DFT results

Within LDA on r2SCAN+rVV10 geometries, ferroelectric orthorhombic (Pca2_1) Hf0.5Zr0.5O2(001) sandwiched between short-circuited Si-terminated CoSi2(001) electrodes (8 cation planes thick, ordered alloy, fluorite-type CoSi2 strained to fit the film, abrupt single-domain model, polarization counted from cubic fluorite, with 1/2 O added for each outermost cation at its top interface) (remark: not checked against measurements; the electrode is strained by up to 5.1%) is found to have a change in mean electron barrier of both interfaces on polarization reversal (P_up − P_down) of -0.77 eV and an up-polarity energy with respect to down polarity of -0.03 J/m². Within TASK on r2SCAN+rVV10 geometries, a shorted metal-ferroelectric-metal structure of Pca2_1 HfO2(111) with Ru(0001) as top and bottom electrodes (6 cation planes thick, hcp Ru strained to fit the film, abrupt single-domain model, polarization counted from cubic fluorite, with 1/2 H added for each outermost cation at its top interface) (remark: not checked against measurements) is found to have a change in mean electron barrier of both interfaces on polarization reversal (P_up − P_down) of -0.16 eV. a shorted capacitor of polar (Pca21) HfO2 (001) between Mo(110) electrodes (8 cation planes thick, bcc Mo strained to fit the film, abrupt single-domain model, polarization counted from cubic fluorite, with 1 O removed for each outermost cation at its top interface) was studied in TASK on r2SCAN+rVV10 geometries (remark: not checked against measurements), where its change in mean electron barrier of both interfaces on polarization reversal (P_up − P_down) equals -0.99 eV.